DFT-HSE06 gives Cu2Si2PBi3 in C2 (remark: doubtful: it includes the strain energy of another functional's geometry) a ΔHf of 0.18 eV per atom. r2SCAN+rVV10+SOC gives Hf4SnS5Se5 in P3m1 (remark: doubtful: it includes the strain energy of another functional's geometry) a ΔHf of -1.46 eV per atom. BLYP predicts that NiAs-type AlAs has an average DOS within approximately ±0.2 eV of the Fermi level of 0.254 states/eV per atom and a Fermi-surface average of vF of 5.722 10⁵ m/s. DFT-HSE06 gives BeCd6S3Te4 in No. 160 a computed Eg (direct) of 0.968 eV.